Relaxed structures from a DFT study of Ni on Ga's site at the threading edge (a-type) dislocation in GaN (P63mc)

They can include metastable forms and reference structures, such as a clean host or a free molecule. Learned potentials proposed many of the starting structures, and made any amorphous part.

The defect in the dipole's cell (Ga339N340Ni, charge +1, net moment 2 μB), relaxed in r2SCAN:
680
Lattice="27.1075 0 -0.0001 1.6682 27.6389 -0.0003 0 0 10.3674" pbc="T T T"
Ga 19.482 0.193 0
Ga 22.84 0.232 -0.001
Ga 16.121 0.283 0
Ga 26.241 0.383 -0.001
Ga 12.717 0.482 -0.001
Ga 21.157 13.876 -0.001
Ga 19.675 16.653 -0.001
Ga 16.756 17.015 0.001
Ga 25.558 17.003 0
Ga 1.453 17.23 -0.001
Ga 13.759 17.236 0
Ga 18.534 19.786 0.004
Ga 23.773 19.77 0.001
Ga 15.478 19.964 -0.001
Ga 12.358 20.102 -0.001
Ga 21.137 22.282 0.028
Ga 19.442 25.127 0.005
Ga 22.844 25.105 0.004
Ga 16.009 25.348 0.002
Ga 26.283 25.289 0.001
Ga 2.577 25.459 -0.001
Ga 12.623 25.532 -0.001
Ni 21.158 19.131 0.12
N 21.157 19.408 1.815
N 18.024 8.423 1.945
N 21.158 8.377 1.945
N 24.297 8.429 1.944
N 14.928 8.562 1.944
N 27.403 8.576 1.942
N 3.318 8.803 1.933
N 11.911 8.779 1.936
N 6.134 9.2 1.884
N 9.094 9.177 1.888
N 19.625 11.169 1.938
N 22.693 11.169 1.937
N 16.586 11.306 1.939
N 25.737 11.307 1.937
N 1.623 11.542 1.936
N 13.597 11.532 1.938
N 4.559 11.835 1.919
N 10.666 11.82 1.921
N 7.617 11.947 1.915
N 21.157 13.911 1.928
N 18.146 14.03 1.932
N 24.172 14.023 1.931
N 15.179 14.291 1.939
N 27.142 14.288 1.937
N 3.016 14.53 1.933
N 12.203 14.526 1.934
N 6.069 14.664 1.93
N 9.158 14.663 1.93
N 19.679 16.708 1.918
N 22.634 16.696 1.916
N 16.762 17.042 1.941
N 25.553 17.028 1.939
N 1.446 17.249 1.939
N 13.767 17.257 1.941
N 4.508 17.388 1.938
N 7.612 17.436 1.938
N 10.713 17.392 1.939
N 18.456 19.779 1.938
N 23.853 19.762 1.936
N 15.442 19.976 1.938
N 26.868 19.953 1.936
N 2.869 20.087 1.942
N 12.345 20.106 1.944
N 6.027 20.166 1.944
N 9.196 20.173 1.945
N 19.482 0.165 1.967
N 22.834 0.198 1.966
N 16.128 0.25 1.968
N 26.236 0.345 1.962
N 12.723 0.448 1.966
N 2.538 0.519 1.963
N 9.317 0.643 1.97
N 5.943 0.67 1.969
N 17.841 2.914 1.961
N 21.153 2.886 1.959
N 24.484 2.945 1.959
N 14.5 3.03 1.963
N 0.752 3.085 1.96
N 11.097 3.233 1.967
N 4.17 3.274 1.966
N 7.636 3.446 1.98
N 19.528 5.622 1.954
N 22.787 5.629 1.954
N 16.264 5.695 1.956
N 26.069 5.716 1.955
N 12.962 5.848 1.961
N 2.288 5.879 1.959
N 9.559 6.122 1.972
N 5.704 6.153 1.97
N 21.139 22.257 2.001
N 17.561 22.541 1.967
N 24.732 22.51 1.965
N 14.19 22.745 1.959
N 28.117 22.699 1.957
N 4.327 22.832 1.954
N 7.614 22.891 1.955
N 10.892 22.862 1.956
N 19.447 25.093 1.977
N 22.841 25.07 1.976
N 26.279 25.25 1.965
N 16.015 25.313 1.967
N 2.574 25.426 1.96
N 12.626 25.506 1.964
N 5.944 25.562 1.961
N 9.282 25.595 1.963
Ga 19.491 2.019 2.59
Ga 22.827 2.049 2.59
Ga 16.15 2.104 2.591
Ga 26.2 2.184 2.591
Ga 12.761 2.296 2.593
Ga 2.497 2.359 2.593
Ga 5.928 2.53 2.596
Ga 9.335 2.505 2.596
Ga 21.158 4.729 2.589
Ga 17.879 4.758 2.589
Ga 24.447 4.786 2.588
Ga 0.663 4.92 2.589
Ga 14.578 4.873 2.589
Ga 4.057 5.111 2.593
Ga 11.204 5.075 2.594
Ga 7.645 5.311 2.633
Ga 16.428 7.533 2.591
Ga 19.576 7.46 2.59
Ga 22.743 7.467 2.59
Ga 25.9 7.551 2.59
Ga 1.902 7.701 2.59
Ga 13.329 7.675 2.591
Ga 4.911 7.912 2.588
Ga 10.317 7.888 2.591
Ga 21.159 10.206 2.591
Ga 18.066 10.255 2.591
Ga 24.255 10.26 2.59
Ga 15.018 10.402 2.59
Ga 27.309 10.413 2.589
Ga 3.195 10.642 2.584
Ga 12.029 10.623 2.586
Ga 6.112 10.988 2.583
Ga 9.112 10.973 2.584
Ga 19.62 12.985 2.591
Ga 22.695 12.984 2.59
Ga 16.587 13.135 2.589
Ga 25.734 13.135 2.588
Ga 1.604 13.384 2.585
Ga 13.613 13.377 2.586
Ga 4.577 13.646 2.586
Ga 10.644 13.635 2.587
Ga 7.613 13.746 2.586
Ga 21.154 15.702 2.59
Ga 18.121 15.839 2.59
Ga 24.193 15.83 2.588
Ga 15.188 16.134 2.589
Ga 27.131 16.128 2.588
Ga 3.018 16.356 2.588
Ga 12.199 16.354 2.589
Ga 6.072 16.483 2.587
Ga 9.151 16.482 2.588
Ga 19.68 18.486 2.583
Ga 22.628 18.472 2.581
Ga 16.859 18.886 2.59
Ga 25.45 18.868 2.588
Ga 1.361 19.082 2.587
Ga 13.848 19.092 2.588
Ga 4.47 19.216 2.586
Ga 10.751 19.222 2.587
Ga 7.613 19.264 2.586
Ga 19.183 21.524 2.594
Ga 23.109 21.501 2.595
Ga 15.797 21.787 2.585
Ga 26.502 21.758 2.583
Ga 2.71 21.913 2.585
Ga 12.502 21.935 2.586
Ga 5.986 21.997 2.586
Ga 9.243 22.005 2.586
Ga 21.141 24.164 2.589
Ga 24.611 24.344 2.589
Ga 17.674 24.381 2.59
Ga 28.027 24.529 2.588
Ga 14.273 24.583 2.589
Ga 4.289 24.667 2.588
Ga 7.618 24.729 2.588
Ga 10.932 24.701 2.589
Ga 22.828 26.942 2.591
Ga 19.462 26.967 2.591
Ga 26.236 27.091 2.591
Ga 16.053 27.16 2.591
Ga 2.538 27.262 2.591
Ga 5.934 27.407 2.59
Ga 9.291 27.445 2.591
Ga 12.652 27.355 2.591
Ga 7.607 8.458 2.713
N 21.159 4.745 4.546
N 17.881 4.773 4.548
N 24.445 4.806 4.546
N 0.657 4.943 4.547
N 14.583 4.892 4.55
N 16.435 7.53 4.536
N 19.578 7.463 4.537
N 22.741 7.471 4.537
N 25.893 7.552 4.534
N 1.883 7.691 4.529
N 13.346 7.663 4.531
N 4.877 7.888 4.518
N 10.348 7.863 4.521
N 7.605 8.163 4.506
N 18.061 10.246 4.532
N 21.158 10.203 4.532
N 24.259 10.253 4.531
N 15.011 10.384 4.531
N 27.316 10.397 4.529
N 3.204 10.623 4.524
N 12.019 10.602 4.527
N 6.127 10.946 4.501
N 9.097 10.928 4.504
N 19.613 12.977 4.526
N 22.7 12.977 4.526
N 16.572 13.116 4.528
N 25.749 13.117 4.526
N 1.62 13.362 4.528
N 13.598 13.354 4.529
N 4.592 13.623 4.519
N 10.629 13.61 4.521
N 7.613 13.725 4.516
N 21.154 15.694 4.515
N 18.108 15.822 4.52
N 24.206 15.813 4.517
N 15.18 16.112 4.532
N 27.139 16.108 4.53
N 3.027 16.339 4.529
N 12.19 16.335 4.53
N 6.076 16.47 4.527
N 9.147 16.468 4.527
N 22.631 18.449 4.476
N 19.679 18.465 4.48
N 25.443 18.847 4.527
N 16.867 18.864 4.53
N 1.359 19.07 4.535
N 13.85 19.078 4.537
N 4.47 19.211 4.536
N 10.751 19.215 4.537
N 7.613 19.26 4.536
N 2.703 21.924 4.548
N 12.509 21.942 4.549
N 5.985 22.008 4.546
N 9.245 22.014 4.546
N 19.491 2.041 4.555
N 16.147 2.13 4.555
N 22.829 2.075 4.553
N 26.201 2.216 4.551
N 12.758 2.326 4.558
N 2.498 2.393 4.556
N 9.332 2.529 4.567
N 5.929 2.555 4.566
N 4.052 5.138 4.557
N 11.206 5.1 4.559
N 7.64 5.325 4.592
N 19.21 21.521 4.573
N 23.076 21.497 4.572
N 15.811 21.79 4.556
N 26.487 21.764 4.555
N 21.139 24.187 4.569
N 17.675 24.406 4.56
N 24.607 24.371 4.558
N 14.274 24.605 4.555
N 28.024 24.557 4.553
N 4.289 24.691 4.551
N 7.619 24.749 4.551
N 10.933 24.721 4.553
N 19.457 26.991 4.561
N 22.831 26.966 4.561
N 26.238 27.123 4.555
N 16.05 27.19 4.558
N 2.54 27.296 4.554
N 5.937 27.436 4.557
N 12.648 27.381 4.558
N 9.291 27.468 4.558
Ga 19.482 0.194 5.184
Ga 22.841 0.233 5.183
Ga 16.12 0.285 5.184
Ga 26.241 0.383 5.183
Ga 12.717 0.482 5.183
Ga 2.542 0.555 5.182
Ga 5.943 0.694 5.182
Ga 9.314 0.667 5.183
Ga 17.84 2.937 5.181
Ga 21.155 2.909 5.18
Ga 24.486 2.973 5.179
Ga 0.753 3.117 5.179
Ga 14.497 3.058 5.18
Ga 4.171 3.308 5.179
Ga 11.094 3.265 5.18
Ga 7.634 3.456 5.181
Ga 19.529 5.631 5.178
Ga 22.787 5.64 5.177
Ga 16.268 5.703 5.177
Ga 26.066 5.728 5.175
Ga 2.282 5.891 5.17
Ga 12.968 5.856 5.172
Ga 9.556 6.143 5.169
Ga 5.707 6.179 5.168
Ga 18.024 8.414 5.181
Ga 21.158 8.372 5.18
Ga 24.297 8.422 5.179
Ga 14.931 8.546 5.18
Ga 27.401 8.561 5.179
Ga 3.31 8.781 5.177
Ga 11.918 8.755 5.179
Ga 6.163 9.145 5.156
Ga 9.06 9.121 5.158
Ga 19.62 11.153 5.182
Ga 22.698 11.153 5.182
Ga 16.573 11.283 5.181
Ga 25.749 11.286 5.18
Ga 1.635 11.517 5.176
Ga 13.584 11.506 5.178
Ga 4.579 11.807 5.172
Ga 10.645 11.791 5.173
Ga 7.616 11.922 5.171
Ga 21.157 13.887 5.184
Ga 18.126 14.001 5.184
Ga 24.191 13.995 5.183
Ga 15.158 14.263 5.179
Ga 27.163 14.261 5.178
Ga 3.035 14.507 5.178
Ga 12.183 14.501 5.179
Ga 6.077 14.649 5.177
Ga 9.149 14.646 5.177
Ga 19.659 16.663 5.183
Ga 22.655 16.652 5.182
Ga 16.741 17.017 5.183
Ga 25.573 17.004 5.182
Ga 1.46 17.23 5.182
Ga 13.752 17.237 5.183
Ga 4.516 17.377 5.181
Ga 7.612 17.429 5.18
Ga 10.704 17.38 5.182
Ga 23.862 19.743 5.182
Ga 18.449 19.762 5.184
Ga 26.867 19.943 5.187
Ga 15.443 19.965 5.188
Ga 2.87 20.088 5.182
Ga 12.344 20.104 5.183
Ga 6.028 20.169 5.181
Ga 9.196 20.175 5.181
Ga 21.13 22.338 5.235
Ga 24.731 22.542 5.194
Ga 17.558 22.574 5.194
Ga 28.116 22.725 5.183
Ga 14.19 22.767 5.184
Ga 4.328 22.853 5.181
Ga 7.615 22.908 5.181
Ga 10.892 22.879 5.182
Ga 19.436 25.135 5.19
Ga 22.848 25.111 5.19
Ga 16.008 25.348 5.186
Ga 26.284 25.288 5.186
Ga 2.578 25.46 5.183
Ga 12.622 25.533 5.183
Ga 5.946 25.589 5.182
Ga 9.282 25.618 5.182
Ga 21.16 19.202 5.293
N 22.836 0.202 7.149
N 26.236 0.346 7.146
N 2.538 0.519 7.147
N 17.84 2.916 7.144
N 21.154 2.888 7.143
N 24.484 2.947 7.143
N 14.499 3.032 7.146
N 0.752 3.085 7.144
N 4.17 3.274 7.149
N 19.528 5.623 7.138
N 22.788 5.63 7.137
N 16.264 5.695 7.14
N 26.069 5.716 7.139
N 12.962 5.848 7.145
N 2.288 5.88 7.143
N 18.024 8.424 7.129
N 21.158 8.378 7.129
N 24.297 8.43 7.128
N 14.928 8.563 7.128
N 27.404 8.576 7.126
N 3.318 8.802 7.117
N 11.911 8.779 7.12
N 6.134 9.2 7.068
N 9.094 9.177 7.071
N 19.625 11.171 7.122
N 22.693 11.171 7.121
N 16.585 11.306 7.123
N 25.737 11.307 7.121
N 1.623 11.541 7.119
N 13.597 11.531 7.121
N 4.559 11.835 7.103
N 10.666 11.82 7.105
N 7.617 11.946 7.099
N 21.157 13.915 7.112
N 18.145 14.032 7.117
N 24.173 14.024 7.116
N 15.178 14.29 7.123
N 27.144 14.287 7.121
N 3.016 14.529 7.116
N 12.202 14.525 7.118
N 6.069 14.664 7.114
N 9.158 14.662 7.114
N 19.676 16.713 7.101
N 22.639 16.7 7.099
N 16.758 17.042 7.125
N 25.558 17.028 7.123
N 1.448 17.248 7.123
N 13.764 17.256 7.124
N 4.509 17.388 7.122
N 7.612 17.436 7.122
N 10.712 17.392 7.123
N 21.162 19.483 7.081
N 18.427 19.785 7.115
N 23.886 19.766 7.112
N 15.435 19.974 7.131
N 26.876 19.95 7.129
N 2.872 20.087 7.128
N 12.342 20.106 7.13
N 6.028 20.166 7.129
N 9.195 20.173 7.129
N 14.191 22.746 7.143
N 28.116 22.699 7.141
N 4.327 22.832 7.139
N 7.614 22.891 7.139
N 10.892 22.862 7.14
N 26.279 25.251 7.149
N 2.574 25.426 7.144
N 12.626 25.507 7.148
N 5.944 25.562 7.145
N 9.282 25.595 7.146
N 19.482 0.169 7.151
N 16.126 0.255 7.151
N 12.723 0.449 7.15
N 9.317 0.644 7.154
N 5.943 0.67 7.153
N 11.097 3.234 7.151
N 7.636 3.446 7.164
N 9.559 6.122 7.156
N 5.705 6.153 7.154
N 21.135 22.317 7.189
N 17.565 22.543 7.154
N 24.725 22.51 7.152
N 19.443 25.107 7.161
N 22.844 25.083 7.16
N 16.014 25.314 7.151
Ga 19.713 18.525 7.724
Ga 22.6 18.507 7.721
Ga 19.491 2.022 7.774
Ga 16.149 2.107 7.775
Ga 22.828 2.052 7.774
Ga 26.201 2.184 7.774
Ga 12.76 2.296 7.777
Ga 2.497 2.359 7.776
Ga 5.928 2.53 7.78
Ga 9.335 2.505 7.78
Ga 21.158 4.73 7.773
Ga 17.878 4.759 7.773
Ga 24.447 4.787 7.772
Ga 0.664 4.92 7.772
Ga 14.578 4.874 7.773
Ga 4.057 5.111 7.777
Ga 11.203 5.075 7.778
Ga 7.645 5.311 7.817
Ga 16.428 7.533 7.775
Ga 19.576 7.461 7.774
Ga 22.743 7.468 7.773
Ga 25.9 7.552 7.773
Ga 1.902 7.701 7.773
Ga 13.329 7.675 7.775
Ga 4.911 7.912 7.772
Ga 10.317 7.888 7.774
Ga 21.159 10.207 7.774
Ga 18.066 10.256 7.775
Ga 24.255 10.261 7.774
Ga 15.018 10.402 7.774
Ga 27.309 10.413 7.772
Ga 3.195 10.642 7.768
Ga 12.028 10.623 7.769
Ga 6.112 10.988 7.767
Ga 9.112 10.972 7.768
Ga 19.62 12.988 7.773
Ga 22.695 12.987 7.772
Ga 16.587 13.136 7.772
Ga 25.734 13.135 7.771
Ga 1.605 13.383 7.769
Ga 13.613 13.376 7.77
Ga 4.578 13.645 7.77
Ga 10.644 13.634 7.771
Ga 7.613 13.746 7.769
Ga 21.154 15.711 7.766
Ga 18.125 15.846 7.77
Ga 24.19 15.836 7.769
Ga 15.187 16.134 7.771
Ga 27.132 16.128 7.77
Ga 3.019 16.355 7.771
Ga 12.198 16.354 7.772
Ga 6.073 16.483 7.771
Ga 9.151 16.482 7.771
Ga 16.863 18.886 7.776
Ga 25.448 18.867 7.775
Ga 1.364 19.081 7.773
Ga 13.846 19.092 7.774
Ga 4.471 19.216 7.771
Ga 10.75 19.221 7.772
Ga 7.613 19.264 7.771
Ga 19.213 21.513 7.762
Ga 23.073 21.486 7.76
Ga 15.802 21.786 7.767
Ga 26.495 21.757 7.765
Ga 2.709 21.913 7.768
Ga 12.503 21.935 7.77
Ga 5.986 21.997 7.77
Ga 9.243 22.005 7.77
Ga 21.14 24.187 7.784
Ga 24.608 24.345 7.773
Ga 17.676 24.382 7.774
Ga 28.026 24.528 7.772
Ga 14.273 24.583 7.773
Ga 4.289 24.667 7.772
Ga 7.618 24.729 7.772
Ga 10.932 24.701 7.773
Ga 22.831 26.948 7.775
Ga 19.459 26.974 7.776
Ga 26.237 27.092 7.774
Ga 16.053 27.161 7.775
Ga 2.538 27.262 7.774
Ga 5.934 27.407 7.774
Ga 9.291 27.445 7.775
Ga 12.652 27.355 7.775
Ga 7.607 8.458 7.897
N 19.744 18.442 9.647
N 22.562 18.429 9.643
N 19.491 2.04 9.739
N 16.148 2.128 9.739
N 22.829 2.074 9.737
N 26.201 2.216 9.735
N 12.758 2.326 9.742
N 2.498 2.393 9.74
N 5.929 2.555 9.75
N 21.159 4.745 9.73
N 17.881 4.773 9.731
N 24.445 4.806 9.73
N 0.658 4.943 9.731
N 14.583 4.891 9.734
N 4.052 5.138 9.741
N 11.206 5.1 9.743
N 16.435 7.53 9.72
N 19.578 7.463 9.721
N 22.742 7.471 9.72
N 25.893 7.552 9.718
N 1.883 7.692 9.712
N 13.346 7.663 9.715
N 4.876 7.888 9.702
N 10.348 7.863 9.705
N 7.605 8.163 9.69
N 18.06 10.245 9.716
N 21.158 10.201 9.715
N 24.26 10.252 9.714
N 15.011 10.384 9.715
N 27.316 10.397 9.713
N 3.203 10.624 9.708
N 12.019 10.603 9.711
N 6.126 10.947 9.685
N 9.097 10.928 9.687
N 19.613 12.972 9.709
N 22.701 12.972 9.708
N 16.572 13.117 9.711
N 25.748 13.118 9.71
N 1.618 13.364 9.712
N 13.6 13.355 9.713
N 4.591 13.624 9.703
N 10.63 13.611 9.704
N 7.613 13.726 9.699
N 21.154 15.677 9.693
N 18.116 15.821 9.703
N 24.197 15.813 9.701
N 15.189 16.116 9.716
N 27.129 16.113 9.714
N 3.022 16.34 9.713
N 12.194 16.337 9.714
N 6.075 16.471 9.711
N 9.148 16.469 9.711
N 25.371 18.85 9.722
N 16.937 18.866 9.724
N 1.332 19.069 9.722
N 13.877 19.077 9.723
N 4.461 19.211 9.721
N 10.76 19.215 9.722
N 7.613 19.261 9.72
N 19.206 21.543 9.745
N 23.081 21.522 9.743
N 15.816 21.79 9.738
N 26.482 21.765 9.736
N 2.7 21.922 9.731
N 12.513 21.94 9.733
N 5.984 22.007 9.729
N 9.246 22.013 9.73
N 17.675 24.411 9.745
N 24.608 24.377 9.743
N 14.275 24.604 9.739
N 28.023 24.555 9.737
N 4.289 24.69 9.735
N 7.619 24.748 9.735
N 10.934 24.719 9.736
N 19.459 26.988 9.747
N 22.83 26.964 9.746
N 26.238 27.125 9.739
N 16.049 27.191 9.742
N 2.54 27.295 9.738
N 5.937 27.435 9.74
N 12.648 27.381 9.742
N 9.291 27.467 9.742
N 9.332 2.529 9.751
N 7.64 5.325 9.775
N 21.14 24.174 9.766
Ga 6.163 9.145 10.34
Ga 9.061 9.121 10.342
Ga 2.542 0.554 10.366
Ga 5.943 0.693 10.366
Ga 9.314 0.667 10.366
Ga 17.84 2.936 10.364
Ga 21.155 2.908 10.364
Ga 24.486 2.972 10.363
Ga 0.753 3.117 10.363
Ga 14.498 3.057 10.364
Ga 4.171 3.308 10.363
Ga 11.094 3.265 10.364
Ga 7.634 3.456 10.365
Ga 19.529 5.631 10.362
Ga 22.787 5.64 10.361
Ga 16.268 5.702 10.36
Ga 26.066 5.727 10.359
Ga 2.282 5.891 10.354
Ga 12.968 5.856 10.356
Ga 9.556 6.143 10.352
Ga 5.707 6.179 10.351
Ga 18.024 8.413 10.364
Ga 21.158 8.371 10.364
Ga 24.298 8.421 10.363
Ga 14.931 8.546 10.364
Ga 27.4 8.561 10.362
Ga 3.31 8.781 10.36
Ga 11.918 8.755 10.362
Ga 19.619 11.15 10.366
Ga 22.698 11.15 10.365
Ga 16.573 11.283 10.365
Ga 25.749 11.286 10.364
Ga 1.634 11.518 10.36
Ga 13.585 11.507 10.361
Ga 4.579 11.807 10.356
Ga 10.645 11.791 10.357
Ga 7.616 11.923 10.354
Ga 18.129 13.999 10.366
Ga 24.188 13.994 10.365
Ga 15.16 14.264 10.363
Ga 27.16 14.264 10.362
Ga 3.034 14.508 10.362
Ga 12.184 14.502 10.363
Ga 6.076 14.649 10.361
Ga 9.15 14.647 10.361
Ga 22.638 16.643 10.365
Ga 4.513 17.377 10.365
Ga 7.612 17.428 10.364
Ga 10.707 17.38 10.365
Ga 26.831 19.943 10.365
Ga 2.856 20.086 10.365
Ga 6.024 20.169 10.364
Ga 9.199 20.174 10.365
Ga 24.727 22.545 10.363
Ga 17.563 22.575 10.365
Ga 28.113 22.722 10.365
Ga 14.194 22.764 10.366
Ga 4.326 22.851 10.364
Ga 7.615 22.906 10.364
Ga 10.894 22.877 10.365
Ga 5.946 25.588 10.365
Ga 9.282 25.617 10.366
